Calculated properties

When ring opening of adsorbed cyclo[CCCCH(O)CHCH] to CCHCHCH(O)CC* on Mo(321) is calculated with harmonic transition-state theory on optB88-vdW//rev-vdW-DF2 (remark: the same calculation in rev-vdW-DF2 missed its lab check on barriers; the barrier may be too low, as DFT didn't follow the whole path), the log10 of the rate constant of the forward reaction in s⁻¹ at 200 °C is 5.9, the log10 of the rate constant of the forward reaction in s⁻¹ at 300 °C is 7.1, the log10 of the rate constant of the forward reaction in s⁻¹ at 400 °C is 8.0 and the lg(k_rev/s⁻¹) at 300 °C is 2.1.
When the reaction Al(N(CH3)2)Br2* → Al(N(CH3)2)Br* + Br* on Al-terminated Al3Ta(110) is calculated with harmonic transition-state theory on r2SCAN+rVV10//rev-vdW-DF2 (remark: the same calculation in rev-vdW-DF2 missed its lab check on barriers), the log10 of the rate constant of the forward reaction in s⁻¹ at 200 °C is 6.7, the log10 of the rate constant of the forward reaction in s⁻¹ at 300 °C is 7.8, the log10 of the rate constant of the forward reaction in s⁻¹ at 400 °C is 8.5, the log10 of the reverse rate coefficient in s⁻¹ per surface site at 300 °C, for unit coverages of the reacting species is 11.2 and the log10 of the reactive uptake coefficient per gas-surface collision at T = 300 °C is 0.0.
When the step in which adsorbed Ir(C2H5)(CO)3 and adsorbed H react to give adsorbed Ir(CO)3 and adsorbed C2H6 on Ir(111) is calculated with harmonic transition-state theory on optB88-vdW//rev-vdW-DF2 (remark: the same calculation in rev-vdW-DF2 missed its lab check on barriers; a ligand is bound by another atom than usual; the barrier may be far too high, as the path may not begin at the reactant's lowest pose; only an estimate, as no saddle converged), the log10 of the site-normalized forward rate constant in s⁻¹ at unit coverages, 200 °C is 1.9, the log10 of the site-normalized forward rate constant in s⁻¹ at unit coverages, 300 °C is 4.0 and the log10 of the site-normalized forward rate constant in s⁻¹ at unit coverages, 400 °C is 5.4.
When the reaction H2* + Cl* → HCl* + H* on Al-terminated θ-CuAl2(001) is calculated with harmonic transition-state theory on r2SCAN+rVV10//rev-vdW-DF2 (remark: the same calculation in rev-vdW-DF2 missed its lab check on barriers), the log10 of the site-normalized forward rate constant in s⁻¹ at unit coverages, 200 °C is -4.1, the log10 of the site-normalized forward rate constant in s⁻¹ at unit coverages, 300 °C is -1.5, the log10 of the site-normalized forward rate constant in s⁻¹ at unit coverages, 400 °C is 0.2 and the log10 of the reverse rate coefficient in s⁻¹ per surface site at 300 °C, for unit coverages of the reacting species is 13.1.
When the fragmentation of adsorbed SiH2OH into SiH2 and OH adspecies on Si-terminated Mo3Si(110) is calculated with harmonic transition-state theory on rev-vdW-DF2 (remark: this method missed its lab check on barriers), the log10 of the rate constant of the forward reaction in s⁻¹ at 200 °C is 9.6, the log10 of the rate constant of the forward reaction in s⁻¹ at 300 °C is 10.1, the log10 of the rate constant of the forward reaction in s⁻¹ at 400 °C is 10.5 and the log10 of the reverse rate coefficient in s⁻¹ per surface site at 300 °C, for unit coverages of the reacting species is 10.9.
We ran harmonic transition-state theory on RPBE//rev-vdW-DF2 on F atom transfer from adsorbed SiF2N(CH3)2 to the Si-terminated NbSi2(10-12) surface, leaving SiFN(CH3)2* and found that its log10 of the rate constant of the forward reaction in s⁻¹ at 200 °C is 0.6, its log10 of the rate constant of the forward reaction in s⁻¹ at 300 °C is 2.7, its log10 of the rate constant of the forward reaction in s⁻¹ at 400 °C is 4.2 and its log10 of the reverse rate coefficient in s⁻¹ per surface site at 300 °C, for unit coverages of the reacting species is 7.9.
We ran harmonic transition-state theory on optB88-vdW//rev-vdW-DF2 on the reaction CH2CH* → C2H2* + H* on Al/Co-terminated CoAl(110) (remark: the same calculation in rev-vdW-DF2 missed its lab check on barriers) and found that its log10 of the rate constant of the forward reaction in s⁻¹ at 200 °C is 8.6, its log10 of the rate constant of the forward reaction in s⁻¹ at 300 °C is 9.4, its log10 of the rate constant of the forward reaction in s⁻¹ at 400 °C is 10.0 and its log10 of the reverse rate coefficient in s⁻¹ per surface site at 300 °C, for unit coverages of the reacting species is 2.0.
When the reaction Al(CH3)2Cl2* + TiCl3* → Ti(CH3)Cl3* + Al(CH3)Cl2* on Al-terminated γ-TiAl(110) is calculated with harmonic transition-state theory on rev-vdW-DF2 (remark: this method missed its lab check on barriers; the saddle is only one stage's, and another may be higher; DFT didn't follow the whole path; the saddle is mainly another motion than the bond's breaking), the log10 of the site-normalized forward rate constant in s⁻¹ at unit coverages, 200 °C is 3.8, the log10 of the site-normalized forward rate constant in s⁻¹ at unit coverages, 300 °C is 5.1, the log10 of the site-normalized forward rate constant in s⁻¹ at unit coverages, 400 °C is 5.9 and the log10 of the reverse rate coefficient in s⁻¹ per surface site at 300 °C, for unit coverages of the reacting species is 1.2.
When the reaction SiHCl* → SiCl* + H* on Co(0001) is calculated with harmonic transition-state theory on RPBE//rev-vdW-DF2 (remark: the path may rise further; only an estimate, as no saddle converged; further bonds break past the saddle), the log10 of the rate constant of the forward reaction in s⁻¹ at 200 °C is 8.8, the log10 of the rate constant of the forward reaction in s⁻¹ at 300 °C is 9.6, the log10 of the rate constant of the forward reaction in s⁻¹ at 400 °C is 10.1 and the log10 of the reverse rate coefficient in s⁻¹ per surface site at 300 °C, for unit coverages of the reacting species is 3.8.
When the reaction Pt(CH3)(cod)* → Pt(CH3)* + cod* on Si-terminated PtSi(011) (axes b < a < c) (cod: 1,5-cyclooctadiene) is calculated with harmonic transition-state theory on r2SCAN+rVV10//rev-vdW-DF2 (remark: the same calculation in rev-vdW-DF2 missed its lab check on barriers; a much lower path may exist; DFT didn't follow the whole path), the log10 of the rate constant of the forward reaction in s⁻¹ at 200 °C is -2.0, the log10 of the rate constant of the forward reaction in s⁻¹ at 300 °C is 1.0, the log10 of the rate constant of the forward reaction in s⁻¹ at 400 °C is 3.0 and the log10 of the reverse rate coefficient in s⁻¹ per surface site at 300 °C, for unit coverages of the reacting species is -4.1.
We ran harmonic transition-state theory on r2SCAN+rVV10//rev-vdW-DF2 on the surface reaction RhCl(PF3)2(ads) → RhCl(PF3)(ads) + PF3(ads) on C2H5-covered Rh(111) (5.1 C2H5 per nm²) (A = 1.57 nm²) (remark: the same calculation in rev-vdW-DF2 missed its lab check on clean surfaces' barriers; the slab's lower magnetic state isn't used; may be too fast, as any rise to the separated fragments isn't counted) and found that its log10 of the rate constant of the forward reaction in s⁻¹ at 200 °C is 11.1, its log10 of the rate constant of the forward reaction in s⁻¹ at 300 °C is 11.4, its log10 of the rate constant of the forward reaction in s⁻¹ at 400 °C is 11.6 and its log10 of the unblocked reaction probability per gas-surface encounter at 300 °C (no blocking by the layer) is 0.0.
When the reaction CH3O* → CH3* + O* on Si-terminated MnP-type RhSi(011) (axes b < a < c) is calculated with harmonic transition-state theory on optB88-vdW//rev-vdW-DF2 (remark: the same calculation in rev-vdW-DF2 missed its lab check on barriers), the log10 of the rate constant of the forward reaction in s⁻¹ at 200 °C is -10.6, the log10 of the rate constant of the forward reaction in s⁻¹ at 300 °C is -6.6, the log10 of the rate constant of the forward reaction in s⁻¹ at 400 °C is -3.8 and the log10 of the reverse rate coefficient in s⁻¹ per surface site at 300 °C, for unit coverages of the reacting species is -6.2.
When the reaction Al(N(CH3)2)3Cl* → Al(N(CH3)2)2Cl* + N(CH3)2* on Al/Sc-terminated Al3Sc(111) is calculated with harmonic transition-state theory on optB88-vdW//rev-vdW-DF2 (remark: the same calculation in rev-vdW-DF2 missed its lab check on barriers), the log10 of the rate constant of the forward reaction in s⁻¹ at 200 °C is 6.3, the log10 of the rate constant of the forward reaction in s⁻¹ at 300 °C is 7.6, the log10 of the rate constant of the forward reaction in s⁻¹ at 400 °C is 8.5 and the log10 of the reverse rate coefficient in s⁻¹ per surface site at 300 °C, for unit coverages of the reacting species is 5.7.
We ran harmonic transition-state theory on r2SCAN+rVV10//rev-vdW-DF2 on the surface reaction TaBr5_ads + H_ads → TaBr4_ads + HBr_ads on Si-terminated TaSi2(10-12) (remark: the same calculation in rev-vdW-DF2 missed its lab check on barriers; the barrier may be far too high, as the path may not begin at the reactant's lowest pose) and found that its log10 of the site-normalized forward rate constant in s⁻¹ at unit coverages, 200 °C is -0.6, its log10 of the site-normalized forward rate constant in s⁻¹ at unit coverages, 300 °C is 1.9, its log10 of the site-normalized forward rate constant in s⁻¹ at unit coverages, 400 °C is 3.6 and its log10 of the reverse rate coefficient in s⁻¹ per surface site at 300 °C, for unit coverages of the reacting species is 7.0.
When the reaction MoF* → Mo* + F* on Mo/N-terminated β-Mo2N(001) is calculated with harmonic transition-state theory on r2SCAN+rVV10//rev-vdW-DF2 (remark: the same calculation in rev-vdW-DF2 missed its lab check on barriers), the log10 of the rate constant of the forward reaction in s⁻¹ at 200 °C is 1.0, the log10 of the rate constant of the forward reaction in s⁻¹ at 300 °C is 3.0, the log10 of the rate constant of the forward reaction in s⁻¹ at 400 °C is 4.4 and the log10 of the reverse rate coefficient in s⁻¹ per surface site at 300 °C, for unit coverages of the reacting species is 9.7.
When the reaction Ta(NH2)F2* → Ta(NH)F2* + H* on N-terminated ε-TaN(10-11) is calculated with harmonic transition-state theory on RPBE//rev-vdW-DF2, the log10 of the rate constant of the forward reaction in s⁻¹ at 200 °C is 1.4, the log10 of the rate constant of the forward reaction in s⁻¹ at 300 °C is 3.4, the log10 of the rate constant of the forward reaction in s⁻¹ at 400 °C is 4.8 and the log10 of the reverse rate coefficient in s⁻¹ per surface site at 300 °C, for unit coverages of the reacting species is -6.4.